- FeMg<sub>2</sub>LiO<sub>4</sub> (space group Pmn2<sub>1</sub>): r2SCAN+U+rVV10 density 3.19 g/cm³, energy above competing phases 98 meV/atom
- ThPb<sub>5</sub>K<sub>3</sub>F<sub>17</sub> (space group Pm): DFT-r2SCAN density 6.68 g/cm³, energy above competing phases 9 meV/atom, cohesive energy 4.49 eV/atom
- BeGaAsTe (space group P3m1): r2SCAN+rVV10 density 5.19 g/cm³, energy above competing phases 25 meV/atom, cohesive energy 3.55 eV/atom
- Rb5Li8Mg6H8F17 (space group Amm2): r2SCAN+rVV10 density 3.23 g/cm³, energy above competing phases 33 meV/atom, cohesive energy 3.86 eV/atom